Computed values

| crystal | space group | theory | strength of the strongest infrared line [km/mol per formula unit] | strength per volume of all the infrared lines [km/mol per Å³] | share of the strongest infrared line in the strength of all [%] | highest vibration at Γ, without the longitudinal shift [cm⁻¹] |
|---|---|---|---|---|---|---|
| Mg2V2O7 | C2/m | r2SCAN meta-GGA | 2976 | 103.84 | 22 | 932 |
| NaLiUO4 | #62 | r2SCAN meta-GGA | 969 | 65.76 | 16 | 785 |